formula	case	functional	remark	result
isolated slab with 6 metal-atom layers built from bulk P21/c ZrO2 in the (100) orientation	at -1.5% biaxial strain, bare	r2SCAN+rVV10	this method missed its lab check	change from the bulk in the spacing between cation layers 1 and 2 (counted from the surface, mean of both faces) -1.9 %; change from the bulk in the spacing between cation layers 2 and 3 (counted from the surface, mean of both faces) 0.3 %; change from the bulk in the spacing between cation layers 3 and 4 (counted from the surface, mean of both faces) -0.2 %
O-bound Ru(CO)3(TMM·H) complex from the reaction of Ru(TMM)(CO)3 (TMM = trimethylenemethane) with surface O-H on amorphous SiO2 having 4.1 OH per nm²	reaction Ru(CO)3(tmm·H)* + H2 → Ru(CO)2(tmm·H)(H2)* + CO, 1.45 nm² cell, gas at 10 Pa	transition-state theory on rev-vdW-DF2//r2SCAN+rVV10	not checked against measurements; a lower path may exist; one patch of a glass that a learned potential made; the ligand could probably leave far faster unaided; the slab has a lower form; with estimated vibrations	log10 of the net rate per site in s⁻¹, ignoring competing reactions (150 °C) -14.8; log10 of the net rate per site in s⁻¹, ignoring competing reactions (250 °C) -11.3; log10 of the net rate per site in s⁻¹, ignoring competing reactions (350 °C) -8.9; log10 of the net rate per site in s⁻¹, ignoring competing reactions (450 °C) -7.2
InGaZnO4 (amorphous, quench rate = 3 K/ps)	O atom (bonded to 1 In, 2 Ga and 1 Zn at 1.91 to 2.23 Å), defect-free, quenched sample 1	r2SCAN with semicore states	such values missed their lab check; a learned potential made the glass	quadrupole coupling C_Q of ¹⁷O -2.89 MHz
Si2N2O in the amorphous state	one Ar atom, at one cell's lowest site, centred 3.21 Å from the nearest atom of the undisturbed glass, closest contact Ar to O 3.23 Å, at rest	r2SCAN+rVV10	a learned potential made the glass	harmonic wavenumber of the guest with the glass held still (highest mode) 100 cm-1; harmonic wavenumber of the guest with the glass held still (2nd highest mode) 60 cm-1; harmonic wavenumber of the guest with the glass held still (3rd highest mode) 50 cm-1
β-phase Si3N4(0001) with surface group densities of 6.0 nm⁻² (NH2) and 6.0 nm⁻² (NH)	reaction N-AlMe2* + NH3 + NH3 → N-AlMe(NH2)* + CH4 + NH3 (co-reactant's ligand exchange; following N-H* + AlMe3 → N-AlMe2* + CH4; the grafted Al is bonded to one N and two NH2 of the surface), 1.50 nm² cell	transition-state theory on r2SCAN+rVV10	this method missed its lab check on barriers	log10 of the rate constant of crossing the barrier in s⁻¹ (from the adsorbed state, 100 °C) -7.6; log10 of the rate constant of crossing the barrier in s⁻¹ (from the adsorbed state, 200 °C) -3.7; log10 of the rate constant of crossing the barrier in s⁻¹ (from the adsorbed state, 300 °C) -1.1; log10 of the rate constant of crossing the barrier in s⁻¹ (from the adsorbed state, 400 °C) 0.7
near-interfacial H_i defect in an a-Al2O3/a-SiO2 stack	5.1 Å into the amorphous SiO2 from interface 1, bonded to 1 O at charge +1, bonded to 1 Si at charge -1	r2SCAN meta-GGA	one site in one model; shallow levels aren't counted; its depth differs with its charge	stable charge with the Fermi level at the VBM of amorphous Al2O3 1 e; stable charge with the Fermi level at the CBM of amorphous Al2O3 -1 e
gas-phase reaction InMe2I → InMeI + Me	-	ωB97M-V//PBE0-D3(BJ)	not checked against measurements	bond dissociation enthalpy at 298 K 261.6 kJ/mol; Gibbs energy of reaction at 298 K and 1 bar 215 kJ/mol; Gibbs energy of reaction at 500 K and 1 bar 182 kJ/mol; Gibbs energy of reaction at 700 K and 1 bar 149 kJ/mol
bilayer of a-Al2O3 on top of a-Si3N4	N atom (bonded to 4 Si at 1.82 to 1.94 Å; 4.4 Å into the amorphous Si3N4 from the interface) in a stack	PBEsol ΔSCF on HSE06 geometries	atoms' shifts narrowly missed their lab check; one small model of the interface	core-level N 1s binding-energy shift (relative to the mean line inside the amorphous Si3N4) 0.71 eV; initial-state part of the N 1s shift (relative to the mean line inside the amorphous Si3N4) 1.18 eV; final-state (screening) part of the N 1s shift (relative to the mean line inside the amorphous Si3N4) -0.47 eV
the gas-phase reaction Ge(NMe2) → Ge + NMe2	-	ωB97M-V//PBE0-D3(BJ)	not checked against measurements	bond dissociation enthalpy at 298 K 300.9 kJ/mol; Gibbs energy of reaction at 298 K and 1 bar 262 kJ/mol; Gibbs energy of reaction at 500 K and 1 bar 235 kJ/mol; Gibbs energy of reaction at 700 K and 1 bar 208 kJ/mol
SiMe3(NEt2) adsorbed on hydroxylated anatase TiO2(001), with 4.7 terminal OH per nm²	coverage 0.78 per nm², intact	ωB97M-V//r2SCAN+rVV10	not checked against measurements; the real surface's reconstruction is left out; at best metastable, as a reacted form is lower in r2SCAN+rVV10	adsorption energy (negative if bound) -0.87 eV
gaseous Ga(CH2Ph)Cl2	name: (benzyl)dichlorogallium	binary-encounter-Bethe (BEB) theory on Hartree-Fock orbitals with an ωB97M-V threshold	not checked against measurements	electron-impact ionization rate coefficient (Maxwellian electrons, kT = 2 eV) 6.2e-16 m³/s; electron-impact ionization rate coefficient (Maxwellian electrons, kT = 3 eV) 4.7e-15 m³/s; electron-impact ionization rate coefficient (Maxwellian electrons, kT = 5 eV) 3e-14 m³/s; electron-impact ionization rate coefficient (Maxwellian electrons, kT = 10 eV) 1.6e-13 m³/s
Ru(dmbd)(CO)3 adsorbed on Ru(0001) precovered with 1.3 dmbd per nm²	1.59 nm² cell, dmbd: 2,3-dimethylbutadiene	optB88-vdW//rev-vdW-DF2	the same calculation in rev-vdW-DF2 missed its lab check on clean surfaces; a ligand is bound by another atom than usual; an adsorbed state may be short-lived	change in adsorption energy from the clean surface (positive if weaker) -0.05 eV
amorphous Ga-Zn-O with Ga:Zn = 1:2	O atom (neighbours Ga at 1.88 Å (which has 4 O), Ga at 1.93 Å (5 O), Zn at 1.97 Å (3 O); 3.16 Å from the defect) at an O vacancy (charge +1; the missing O was bonded to 4 Zn; nearest metals Zn at 1.7 Å, Zn at 1.7 Å, Zn at 2.2 Å, Zn at 3.2 Å and Zn at 3.3 Å)	HSE06 on r2SCAN geometries	a learned potential made the glass; the structure isn't a minimum in HSE06; this form is never the stable one in HSE06	net s spin on the atom (in its PAW sphere) 0.005 electrons; net p spin on the atom (in its PAW sphere) 0.035 electrons
Si(NH2)3-NHSiH3 + H2O reaction in aqueous solution (H2PO4⁻-assisted Si–N cleavage, silicon nitride cluster model)	3 further explicit waters, etchant at 1 mol/L, associative path	LC-ωPBE-D3(BJ)/SMD//B3LYP-D4	this method missed its lab check; another path, with a much lower barrier, may be taken instead; ωB97M-V's Si-N barriers are far below those from measured etch rates	Gibbs energy barrier at 25 °C (largest rise from the reactants or any minimum reached first) 39.0 kJ/mol; log10 of the Eyring rate per bond in s⁻¹ (25 °C, 1 mol/L of etchant) 6.0
dissociative electron ionisation of an isolated IrHF3 molecule giving neutral IrHF2, F⁺ and 2 outgoing electrons	-	B2GP-PLYP-D3(BJ)//ωB97X-D3(BJ)	not checked against measurements	thermochemical threshold energy at 0 K 20.14 eV
an O vacancy near the interface of La-doped HfO2/SiO2 on Si(001)	0.2 Å into the amorphous HfO2 from interface 2, the first interface of SiO2 with HfO2	HSE06 hybrid DFT	one site in one model; shallow levels aren't counted; includes a wider rearrangement of the stack; a lower structure may be missing	stable charge across the gap of Si 2 e
ZnO (wurtzite), Hf content 2.08% of cation sites, compensating cation vacancies 2.08% of cation sites	stress-free, one quasi-random Zn46HfO48 cell, single domain	HSE06 hybrid DFT	not checked against measurements	piezoelectric constant e33 1.33 C/m²; piezoelectric constant e31 -0.48 C/m²; piezoelectric constant e15 -0.40 C/m²; piezoelectric constant e31,f of a clamped film -1.15 C/m²
polar o-HfO2 with 6.25% of the cations replaced by Y and 1.56% of the O sites left vacant as compensation	(111) film at -1% biaxial strain, one quasi-random Hf30Y2O63 cell, single domain, axis 1 the long one and 3 along the polarization as counted from fluorite	r2SCAN+rVV10	-	clamped-ion piezoelectric constant e33 0.58 C/m²; internal-strain part of the piezoelectric constant e33 -2.00 C/m²; clamped-ion elastic constant C33 454 GPa
otherwise hydrogen-terminated Si(110) surface	band of the bend of SiH bonded to Ge and two Si (mixed with the bend of SiH bonded to three Si; 3 modes per cell) at the reacting site before the step SiH2Cl2(g) → SiHCl2* + H* (at two bonded surface atoms (bare Ge and bare Ge)), 1.3 nm² cell	DFT (PBEsol)	not checked against measurements	infrared intensity (per cell, field normal to the surface) 1.9 km/mol
H loss from cyclo[CH2CH2CH2CH2CH2CH2]* to the surface, giving cyclo[CH2CH2CH2CH2CH2CH]* + H*, on Ir(111)	-	rev-vdW-DF2	this method missed its lab check	activation barrier from the adsorbed reactant 0.62 eV; energy of the transition state relative to the gas-phase reactant -0.09 eV
substitution of Si by S at the coincidence interface formed by the Si-terminated (111) surface of CoSi2 and the (0001) surface of β-Si3N4	one solute atom per 0.49 nm², matched at 4:1 surface cells, rotated by 0°, Si3N4 strained by -1.2% and -1.2%	RPBE	the same calculation in r2SCAN missed its lab check; an idealized interface, with no sites tried inside the Si3N4; the fracture surfaces are metastable	Rice-Wang change in the work of separation per solute atom (negative if embrittling) (solute on the CoSi2 fracture surface) -1.79 eV
Si–Si pair (neutral atoms, isolated)	lowest electronic state found, head-on collision, by centre-of-mass energy	scalar-relativistic LDA	not checked against measurements	distance of closest approach (at 1000 eV) 0.3907 Å; distance of closest approach (at 3000 eV) 0.2382 Å
SiHF3* -> SiF3* + H* on RhSi(011) with the MnP structure, Si-terminated, in the b < a < c setting	-	r2SCAN+rVV10//rev-vdW-DF2	not checked against measurements	reaction energy (each species adsorbed separately) -1.11 eV
bilayer of a-ZrO2 on top of a-SiO2	O atom (bonded to 4 Zr at 2.05 to 2.57 Å; 4.8 Å into the amorphous ZrO2 from the interface) in a stack	HSE06 ΔSCF	atoms' shifts narrowly missed their lab check; one small model of the interface	core-level O 1s binding-energy shift (relative to the mean line inside the amorphous ZrO2) -0.02 eV